Simulation summary

(001)-oriented monoclinic SrY2F8 surface (No. 5), 10.3 Å thick film by HSE06 → calculated electronic band gap 8.55 eV
tetragonal Hf2MnIr2NiAl2 (No. 115) by r²SCAN → calculated electronic band gap 0.00 eV